{"formula": "half-Heusler HfRhAs", "case": "neutral Hf-site vacancy, 24-atom supercell", "xc": "PBEsol+DMFT", "largest persistent d-electron local moment in the paramagnet [μ_B]": 0.090, "instantaneous d-shell moment (maximum over sites) [μ_B]": 1.121}
{"formula": "CuSiO₃", "sg": "#51", "case": "Li replacing Cu, 1/8 substitution", "xc": "r²SCAN", "remark": "not the ground state; doubtful: it includes the strain energy of another functional's geometry", "substitutional energy [eV]": -1.71}
{"formula": "Ti-Nb-Co compound TiNbCo₆", "sg": "#225", "case": "neutral H interstitial, relative to the pure elements, supercell of 32 atoms", "xc": "MACE-MPA-0 (machine-learned potential)", "E_form [eV]": -0.33}
{"formula": "lanthanum tantalum oxide (LaTaO₄)", "sg": "#88", "xc": "HSEsol", "calculated electronic band gap [eV]": 6.26}
{"formula": "bismuth niobium oxide (BiNbO₄)", "sg": "#2", "case": "Pt replacing Bi (7-fold site), 12.5% Pt doping", "xc": "LDA", "net μ_spin per cell [μ_B]": 1, "largest atomic spin magnetic moment [μ_B]": 0.491}
{"formula": "Nb-Ru compound Nb₄Ru", "sg": "#12", "case": "(1 0 0)-oriented surface, 12.9-Å-thick slab", "xc": "HSE03+SOC", "electronic density of states near the Fermi level (within about 0.2 eV) [states/eV per atom]": 0.790}
{"formula": "Nb-Mo-Cu-Al compound Nb₃MoCu₂Al₆", "sg": "#156", "xc": "optB88-vdW", "electronic density of states near the Fermi level (within about 0.4 eV) [states/eV per atom]": 0.353}
{"formula": "Ta3W2Fe", "sg": "P4/mmm", "case": "Al substituting for Fe, 1 in 4", "xc": "PBEsol", "substitutional energy [eV]": 0.29}
{"formula": "Nb-Mo compound NbMo₇", "sg": "#166", "case": "Ta replacing Nb, 1/4 substitution", "xc": "r²SCAN", "electronic density of states near the Fermi level (within about 0.4 eV) [states/eV per atom]": 0.509}
{"formula": "RhPt5Zn6", "sg": "P2/m", "case": "neutral Pt vacancy (next to 4 Pt and 8 Zn), 24-atom cell", "xc": "r²SCAN", "mean radial shift ⟨Δr⟩ of the defect's first neighbours (negative if inward) [Å]": -0.048, "max. displacement of host atoms [Å]": 0.081}
{"formula": "barium silver silicide (BaAgSi)", "case": "thin (112̄0)-oriented layer, thickness ≈ 11 Å, indices referred to the ordered cell", "xc": "vdW-DF3-opt1", "work function φ [eV]": 3.38}
{"formula": "Ti-Pd compound Ti₂Pd", "case": "thin (101)-oriented layer, ca. 12 Å thick, outermost titanium exchanged for hafnium", "xc": "PBEsol", "electronic density of states near the Fermi level (within about 0.2 eV) [states/eV per atom]": 0.888}
{"formula": "Rh-Pd-Ni-Al compound RhPdNiAl", "sg": "#216", "xc": "HSE06", "remark": "doubtful: the run may have ended in a false, metastable or unconverged electronic or spin state", "electronic density of states near the Fermi level (within about 0.2 eV) [states/eV per atom]": 0.624, "spin polarization near EF [%]": -80.84, "largest atomic spin magnetic moment [μ_B]": 1.104}
{"formula": "lithium molybdenum sulfide (LiMoS₂)", "sg": "#2", "case": "Cl replacing S (site 3 of 4), 1/24 substitution", "xc": "r²SCAN", "calculated maximum gap around the Fermi energy [eV]": 0.777, "calculated energy gap between occupied and unoccupied states [eV]": 0.000}
{"formula": "Ca8As4BrClI2", "sg": "P2/m", "xc": "PBE0-1/3", "calculated electronic band gap [eV]": 3.45}
{"formula": "Mg-Y-Pt compound MgYPt₂", "sg": "#123", "case": "(1 1 0)-oriented surface, 9.8-Å-thick slab", "xc": "TM", "work function φ [eV]": 3.74}